r2SCAN with HSE06 band edges gives a vanadium substitutional on Zn in ordered ZnGeAs1.5P0.5 (space group C2) (in the growth that favours it most) a formation energy in the +1 charge state with the Fermi level at the valence band maximum of 0.94 eV, a formation energy in the 0 charge state with the Fermi level at the valence band maximum of 1.69 eV, a formation energy in the -1 charge state with the Fermi level at the valence band maximum of 3.11 eV and a formation energy in the -2 charge state with the Fermi level at the valence band maximum of 4.88 eV.
r2SCAN predicts that an inverse Heusler GaCoFe2(100) slab (terminated by a half-occupied layer of FeGa, with FeCo beneath) has an atom-projected moment m of the Fe atoms closest to the surface of 3.04 Bohr magnetons and an atom-projected moment m of the Co atoms closest to the surface of 1.69 Bohr magnetons.